Computed values

crystal; symmetry; system; method; remark; result
diamond cubic Si; -; S at a substitutional site (S(Si)), total magnetic moment 1 μB for q = +1 and 0 μB for q = 0; DFT (r2SCAN); such barriers missed their lab check, and real ones can be far lower; Marcus-theory energy barrier to electron capture, initial charge +1 0.48 eV
zinc-blende SiGe; F-43m; Y on Si's site, an ordered alloy, net spin 0 μB at charge +1 and 1 μB at charge 0; HISS; "one vibration describes it poorly; from an extrapolated curve; such barriers missed their lab check, and real ones can be far lower"; Marcus hole-capture barrier, q = 0 0.02 eV
cubic In₂O₃; -; vacancy–H complex (V(O)–Hᵢ), N↑ − N↓ equivalent to 1 μB at q = +2 and 0 μB at q = +1, higher-lying local minimum at q = +2; DFT (r2SCAN); "one charge is never the lowest (negative U); the pair isn't bound at some charges; one vibration describes it poorly; the carrier changes its orbital on the way; from an extrapolated curve; such barriers missed their lab check, and real ones can be far lower"; Marcus-theory energy barrier to electron capture, initial charge +2 0.15 eV
2H-AlN; -; N-on-Al antisite defect (N(Al)), total magnetic moment 1 μB for q = +1 and 0 μB for q = 0; DFT (r2SCAN); "other motions may carry the capture; the carrier changes its orbital on the way; one vibration describes it poorly; such barriers missed their lab check, and real ones can be far lower"; Marcus-theory energy barrier to electron capture, initial charge +1 0.88 eV
monoclinic HfO₂; -; H–N complex (Hᵢ–Nᵢ), N↑ − N↓ equivalent to 1 μB at q = +1 and 0 μB at q = 0, higher-lying local minimum at q = +1; DFT (r2SCAN); "one charge is never the lowest (negative U); from an extrapolated curve; such barriers missed their lab check, and real ones can be far lower"; Marcus-theory energy barrier to electron capture, initial charge +1 1.25 eV
InGaZnO₄; P2/m, monoclinic; Re incorporated on the Ga sublattice (Re(Ga)), ordered cation arrangement, net magnetization 0 μB (q = +4), 1 μB (q = +3); DFT (r2SCAN); "one charge would lose its carrier to a band; such barriers missed their lab check, and real ones can be far lower"; "Marcus-theory energy barrier to electron capture, initial charge +4 0.41 eV; hole capture barrier Eb (classical, CCD, initial charge state q = +3) 0.30 eV; Marcus hole-capture barrier, q = +3 0.29 eV"
quartz (SiO₂); P3₂21, trigonal; Ir incorporated on the Si sublattice (Ir(Si)), total magnetic moment 2 μB for q = -1 and 1 μB for q = -2; hybrid DFT (HSE06); such barriers missed their lab check, and real ones can be far lower; Marcus-theory energy barrier to electron capture, initial charge -1 0.01 eV
baddeleyite (ZrO₂); -; Cr incorporated on the Zr sublattice (Cr(Zr)), total magnetic moment 2 μB for q = 0 and 3 μB for q = -1; DFT (r2SCAN); "the host also self-traps holes; such barriers missed their lab check, and real ones can be far lower"; Marcus hole-capture barrier, q = -1 0.01 eV